Simulation summary

GePb3Se4 (I4/mmm) by rev-vdW-DF2 (remark: doubtful: the cell and its end members may not have kept one structure) => ΔE_mix vs. I4/mmm PbSe and I4/mmm GeSe 36.70 meV/atom
Ge3PbSe4 (I4/mmm) by B3LYP (remark: doubtful: it includes the strain energy of another functional's geometry) => ΔE_mix vs. I4/mmm PbSe and I4/mmm GeSe 9.466 meV/atom